DFT-PBEsol predicts that Li2TiF6 (lithium hexafluorotitanate) (P4_2/mnm) (-3% biaxial strain in the (001) plane) has an energy relative to the unstrained cell of 7.684 meV/atom and a mean in-plane stress, positive in tension of -4.008 GPa. SevenNet-0 (machine-learned potential) predicts that WAlN2 (P3m1) (+3% biaxial strain in the (0001) plane, other dimensions held) has an energy relative to the unstrained cell of 23.23 meV/atom and a mean in-plane stress, positive in tension of 10.28 GPa.